DFT results

InAs (F-43m) with Sn on 3.12% of the In sites (5.6×10²⁰ cm⁻³), periodic array of neutral dopants, at the undoped r2SCAN+rVV10 lattice, no spin-orbit coupling by r²SCAN (remark: not checked against measurements; the Fermi level is uncertain; the sampled k-points may miss some valleys) -> Fermi level relative to the conduction band minimum 1.302 eV